* boron nitride in #216, H_N defect, +1 charge state with 1 unpaired e⁻: GGA-PBEsol (remark: from a small supercell, whose images affect the defect strongly) on-site force constant of H (softest direction) 3.5 eV/Å², on-site force constant of H (intermediate direction) 3.8 eV/Å², on-site force constant of H (stiffest direction) 14.8 eV/Å²
* MgO in Fm-3m, interstitial H, charge -1: HSE06 hybrid DFT on-site force constant of H (in any direction) 10.7 eV/Å²